AlHfF7(110) (Pnma, no. 62) by r²SCAN => surface energy γ 0.69 J m⁻²
La4Mg7Ge6(20-1) (C2/m, no. 12) by r²SCAN => surface energy γ 0.91 J m⁻²
GaAlO3(21-1) (P2/c, no. 13) by r²SCAN => surface energy γ 1.77 J m⁻²
Cu2S3(10-11) (P-3m1, no. 164) by r²SCAN => surface energy γ 0.12 J m⁻²
YCo2Si2(001) (I4/mmm, no. 139), no spin by r²SCAN => surface energy γ 1.84 J m⁻²
MgSi4C4O(01-12) (R3m, no. 160) by r²SCAN+rVV10 (remark: may be polar) => surface energy γ 3.25 J m⁻²
BaLaAlTiO6 (P4bm), (210) surface by GGA-PBEsol => surface energy γ 1.31 J m⁻²
MgZnSnIrSbO8 (P212121), (100) surface by r²SCAN => surface energy γ 1.27 J m⁻²
Ta6PdSn(001) (Pmma, no. 51) by r²SCAN => surface energy γ 0.72 J m⁻²
Sn12Ge4Si(311) (Fd-3m, no. 227) by r²SCAN => surface energy γ 0.65 J m⁻²
Zr3Pt2CuIn2Sb(201) (Cm, no. 8) by r²SCAN (remark: may be polar) => surface energy γ 1.61 J m⁻²
LaAgBi10Ta4O28(001) (P1, no. 1) by r²SCAN => surface energy γ 0.62 J m⁻²